Calculated properties

crystal	case	theory	mean distance from N to 3 W neighbours (for the defect's N) [Å]	mean distance from P to 3 W neighbours (for the defect's P) [Å]
2H-tungsten(IV) selenide	(N_Se–P_Se) defect complex, 2H, lattice fixed at experiment, q = 0, C1	hybrid DFT (HSE06)	1.987	2.409